Calculated properties

compound; symmetry; system; theory; remark; formation energy [eV/atom]
Pd3NiSe8; #12; 2D sheet, layer number N = 1; DFT (r2SCAN); doubtful: it includes the strain energy of another functional's geometry; -0.3
Ta2CrS5Se; Cm; -; DFT-PBEsol; doubtful: it includes the strain energy of another functional's geometry; -1.0
Ti5MoSi2; P-4m2; -; PET-MAD-S 1.6 (machine-learned potential); -; -0.5
ordered CdS0.75Te0.25; #8; -; r2SCAN+rVV10; -; -0.7
Hf2ZrS3Se3; #8; -; BEEF-vdW; doubtful: it includes the strain energy of another functional's geometry; -1.5
Nb2MoSiGe; Pmc21; -; DFT-PBEsol; -; -0.5
YRhSb; F-43m; -; DFT-PBEsol; -; -1.0
Zr2ScIr6Co3; C2/m; -; DFT (LDA); doubtful: it includes the strain energy of another functional's geometry; -0.5
ordered In0.625Ga0.375Te0.25Se0.75; #8; -; r2SCAN+D3(BJ); -; -0.6
Cs2Ga2P2O; #12; -; DFT (r2SCAN); -; -1.0
CrPS4; C2/m; -; SevenNet-0 (machine-learned potential); doubtful: it includes the strain energy of another functional's geometry; -0.4
Ca3Zn2Ga; #123; -; DFT-PBEsol; -; -0.3